Simulation summary

PET-OMat-S (machine-learned potential) predicts that Al4Ag (R-3m, rhombohedral) (keeping the CoAl4 lattice) (remark: without LO-TO splitting) has a highest Γ-point phonon frequency of 430 1/cm.